Calculated properties

trigonal Hf$_{3}$P$_{4}$V (space group P3m1) was studied in r²SCAN (remark: without LO-TO splitting), where its ω$_{max}$(Γ) equals 380 cm^-1. Within HSE, In3GaAs3Sb (space group Pmm2) (on the lattice of In3GaP3Sb) (remark: without LO-TO splitting) is found to have an ω$_{max}$(Γ) of 270 cm^-1. Within PET-OMAD-S (machine-learned potential), C14 Laves phase KNa$_{2}$ (remark: without LO-TO splitting) is found to have an ω$_{max}$(Γ) of 138 cm^-1. Within r²SCAN, orthorhombic copper metastannate (space group Pnma) (remark: without LO-TO splitting) is found to have an ω$_{max}$(Γ) of 696 cm^-1. orthorhombic HfPtSi (space group Pnma) was studied in r²SCAN (remark: without LO-TO splitting), where its ω$_{max}$(Γ) equals 398 cm^-1. Lu2RuNi3 (space group R-3m) (-2.4% biaxial strain in the (10-10) plane) was studied in r²SCAN (remark: without LO-TO splitting), where its ω$_{max}$(Γ) equals 306 cm^-1. monoclinic LuS$_{4}$V (space group C2/c) was studied in r²SCAN (remark: without LO-TO splitting), where its ω$_{max}$(Γ) equals 433 cm^-1. Within r²SCAN, tetragonal CoNiRu$_{4}$ (space group P4/mmm) (remark: without LO-TO splitting) is found to have an ω$_{max}$(Γ) of 255 cm^-1. cubic Fe$_{7}$Pt (space group Im$\bar{3}$m) (on the lattice of Fe7Ni) was studied in HSE (remark: without LO-TO splitting), where its ω$_{max}$(Γ) equals 317 cm^-1. Within r²SCAN, rhombohedral AsCdSbSn (space group R3m) (+4.5% uniaxial strain along [0001]) (remark: without LO-TO splitting) is found to have an ω$_{max}$(Γ) of 218 cm^-1. Sc2B2O4SeS (space group Cm) (on the lattice of Y2B2O4SeS) was studied in GGA-PBEsol (remark: without LO-TO splitting), where its ω$_{max}$(Γ) equals 1446 cm^-1. tetragonal Cl$_{4}$Cs$_{2}$F$_{2}$Ge (space group I4/mmm) (+1% biaxial strain in the (001) plane) was studied in GGA-PBEsol (remark: without LO-TO splitting), where its ω$_{max}$(Γ) equals 577 cm^-1. trigonal ordered Hf$_{0.75}$Zr$_{0.25}$Se$_{1.25}$Te$_{0.75}$ (space group P3m1) (on the lattice of Hf3TiSe5Te3) was studied in rVV10 (remark: without LO-TO splitting), where its ω$_{max}$(Γ) equals 238 cm^-1. trigonal CGaNW (space group P3m1) was studied in PET-OMat-S (machine-learned potential) (remark: without LO-TO splitting), where its ω$_{max}$(Γ) equals 686 cm^-1. Within BLYP, Ta2PtPd (space group Cmmm) (remark: without LO-TO splitting) is found to have an ω$_{max}$(Γ) of 180 cm^-1. Within GGA-PBEsol, triclinic F$_{6}$HHfIn (space group P1) (remark: without LO-TO splitting) is found to have an ω$_{max}$(Γ) of 1576 cm^-1. Within GGA-PBEsol, tetragonal AgPtW (space group P4/nmm) (+2.4% biaxial strain in the (001) plane, other dimensions held) (remark: without LO-TO splitting) is found to have an ω$_{max}$(Γ) of 208 cm^-1. CdZnI3Br (space group P1) was studied in MACE-MPA-0+D3(BJ) (machine-learned potential) (remark: without LO-TO splitting), where its ω$_{max}$(Γ) equals 196 cm^-1. tetragonal IrNb (space group P4/mmm) (-1% uniaxial strain along [100]) was studied in GGA-PBEsol (remark: without LO-TO splitting), where its ω$_{max}$(Γ) equals 212 cm^-1. Within SOGGA, tetragonal ordered W$_{0.5}$Mo$_{0.5}$Pt (space group P4/mmm) (remark: without LO-TO splitting) is found to have an ω$_{max}$(Γ) of 228 cm^-1. Within GGA-PBEsol, cubic AsPdY (space group F$\bar{4}$3m) (on the lattice of YPdSb) (remark: without LO-TO splitting) is found to have an ω$_{max}$(Γ) of 154 cm^-1. Within HSE, orthorhombic OsPd$_{5}$ (space group Cmmm) (remark: without LO-TO splitting) is found to have an ω$_{max}$(Γ) of 230 cm^-1. rhombohedral MoV$_{6}$ (space group R$\bar{3}$) (-3% biaxial strain in the (0001) plane) was studied in MACE-MPA-0 (machine-learned potential) (remark: without LO-TO splitting), where its ω$_{max}$(Γ) equals 264 cm^-1. Fe2Ni3Pd (space group P4/mmm) was studied in r²SCAN (remark: without LO-TO splitting), where its ω$_{max}$(Γ) equals 293 cm^-1. orthorhombic Ga$_{3}$N$_{4}$Y (space group Pmm2) (on the lattice of InGa3N4) was studied in HSE (remark: without LO-TO splitting), where its ω$_{max}$(Γ) equals 733 cm^-1. Within SevenNet-l3i5 (machine-learned potential), orthorhombic Ni$_{2}$Sc$_{2}$Si (space group Immm) (-2.25% biaxial strain in the (001) plane, other dimensions held) (remark: without LO-TO splitting) is found to have an ω$_{max}$(Γ) of 436 cm^-1. Within PET-OMAD-S (machine-learned potential), rhombohedral ordered Cd$_{0.4}$Hg$_{0.4}$Zn$_{0.2}$S (space group R3m) (+1.5% biaxial strain in the (0001) plane, other dimensions held) (remark: without LO-TO splitting) is found to have an ω$_{max}$(Γ) of 308 cm^-1. Within r²SCAN, rhombohedral Se$_{5}$SnSr$_{4}$ (space group R$\bar{3}$m) (remark: without LO-TO splitting) is found to have an ω$_{max}$(Γ) of 196 cm^-1. Within r²SCAN, monoclinic GaIn$_{2}$N$_{6}$Sc$_{3}$ (space group P2/m) (remark: without LO-TO splitting) is found to have an ω$_{max}$(Γ) of 638 cm^-1. Within PET-OMat-S (machine-learned potential), Cs4Au2SbAs (space group Amm2) (remark: without LO-TO splitting) is found to have an ω$_{max}$(Γ) of 191 cm^-1. trigonal S$_{7}$SeSn$_{3}$Zr (space group P3m1) (+3.38% shear strain between [11-20] and [1-100]) was studied in r²SCAN+D3(BJ) (remark: without LO-TO splitting), where its ω$_{max}$(Γ) equals 358 cm^-1. rhombohedral Al$_{8}$Nb$_{3}$Y (space group R3m) was studied in GGA-PBEsol (remark: without LO-TO splitting), where its ω$_{max}$(Γ) equals 522 cm^-1.